{"formula": "GaAl2As3", "sg": "P3m1", "xc": "GW (G₀W₀@PBE)", "calculated smallest valence-to-conduction band gap at the same k-point [eV]": 1.959}
{"formula": "AlBP2", "sg": "P3m1", "xc": "DFT (PBE)", "calculated band gap [eV]": 0.59}